Simulation summary

PBEsol run on C54 TiSi2, -1.5% [010] uniaxial strain finished: bulk resistivity at room temperature = 10 uOhm cm [measured: unstrained TiSi2 (C54, Fddd): resistivity = 15 μΩ cm]
PBEsol run on 4H-Ag finished: bulk resistivity at room temperature = 2 uOhm cm [measured: Ag (Fm-3m): resistivity = 1.6 μΩ cm (bulk)]
PBEsol run on InAg2Au (#156) finished: bulk resistivity at room temperature = 7 uOhm cm
r2SCAN run on hexagonal NbB2, -0.5% [0001] uniaxial strain finished: bulk resistivity at room temperature = 10 uOhm cm [measured: unstrained NbB2 (AlB2 type, P6/mmm): resistivity = 32 μΩ cm (298 K)]